Computed values

Calculations on Sn on Ga's site near the interface of amorphous SiO2 on amorphous InGaZnO4 (model 2) (3.5 Å into the amorphous InGaZnO4 from interface 1, at a site bonded to 4 O) with DFT-r2SCAN (remark: one site in one model; shallow levels aren't counted) yield a stable charge across the gap of amorphous InGaZnO4 of 1 e.